Simulation summary

When MgCu4P2 (P42/mnm) ((001) plane strained biaxially by -1.6%) is calculated with HSE03, the DOS within ~0.4 eV of E_F is 0.091 states/eV per atom, the energy difference ΔE with respect to the unstrained lattice is 3.675 meV atom⁻¹ and the direction-averaged in-plane stress σ_ip (positive for tension) is -2.803 GPa.
We ran rMS-RPBEl on MnAu (P4/mmm) and found that its DOS within ~0.4 eV of E_F is 0.457 states/eV per atom and its maximum spin magnetic moment on a single atom is 4.119 Bohr magnetons. Experiment gives it an ordered moment of 3.5 μB (distorted CsCl type, for Mn).
When Cd2Cu5O7 (R3m) is calculated with LDA, the DOS within ~0.4 eV of E_F is 0.874 states/eV per atom.
We ran WC on La4Al4SeS (C2/m) and found that its DOS within ~0.4 eV of E_F is 0.445 states/eV per atom.
We ran optB88-vdW on CaFeCoSiP (Imm2) and found that its DOS within ~0.4 eV of E_F is 0.552 states/eV per atom and its formation energy referenced to the I4mm phases of CaCo2SiP and CaFe2SiP is -19.72 meV atom⁻¹.
We ran r2SCAN+rVV10 on YSc2Rh3Ni6 (C2/m) and found that its DOS within ~0.4 eV of E_F is 0.744 states/eV per atom, its spin polarization ratio near the Fermi energy is -38.05 %, its maximum spin magnetic moment on a single atom is 0.580 Bohr magnetons and its formation energy referenced to the P4/mmm phases of ScRhNi2 and YRhNi2 is 7.274 meV atom⁻¹.
We ran vdW-DF3-opt1 on ZrCoZnIn (F-43m) and found that its DOS within ~0.4 eV of E_F is 0.535 states/eV per atom.
When fluorite-type PtSn2 (Fm-3m) is calculated with r2SCAN (remark: doubtful), the DOS within ~0.4 eV of E_F is 0.393 states/eV per atom.
When Mg4Mn4Si3Ge (I4mm) is calculated with LDA (remark: not the ground state), the DOS within ~0.4 eV of E_F is 0.601 states/eV per atom, the spin polarization ratio near the Fermi energy is -5.30 % and the maximum spin magnetic moment on a single atom is 1.583 Bohr magnetons.
When TiS (Cmcm) is calculated with PBEsol, the DOS within ~0.4 eV of E_F is 0.558 states/eV per atom and the highest zone-center phonon frequency of the computed cell is 391.4 cm^-1.
We ran LDA on Ni2CuAg5 (P2/m) and found that its DOS within ~0.4 eV of E_F is 0.707 states/eV per atom and its maximum spin magnetic moment on a single atom is 0.002 Bohr magnetons.
When W3Ta (R-3m) is calculated with r2SCAN, the DOS within ~0.4 eV of E_F is 0.380 states/eV per atom and the highest zone-center phonon frequency of the computed cell is 207.3 cm^-1.
When In2Ga2PSbN2 (Pm) is calculated with PBEsol, the DOS within ~0.4 eV of E_F is 0.156 states/eV per atom, the VRH shear modulus G is 33.18 GPa, the Young's modulus E in the Hill approximation is 87.81 GPa, the highest zone-center phonon frequency of the computed cell is 526.7 cm^-1, the Poisson's ratio (Hill) is 0.323 and the polycrystalline longitudinal sound velocity is 4.592 km s⁻¹.
When Cu3AuSb8 (C2/m) is calculated with r2SCAN, the DOS within ~0.4 eV of E_F is 0.431 states/eV per atom, the highest zone-center phonon frequency of the computed cell is 190.7 cm^-1 and the formation energy referenced to the Pnnm phases of CuSb2 and AuSb2 is -1.252 meV atom⁻¹.
We ran MS-B86bl on CaY2Pt3 (P4/mmm) and found that its DOS within ~0.4 eV of E_F is 0.461 states/eV per atom.
When Pt2CuAg5 (I4/mmm) is calculated with r2SCAN, the DOS within ~0.4 eV of E_F is 0.294 states/eV per atom, the highest zone-center phonon frequency of the computed cell is 200.0 cm^-1 and the formation energy referenced to the Pm-3m phases of PtCu3 and PtAg3 is 48.10 meV atom⁻¹.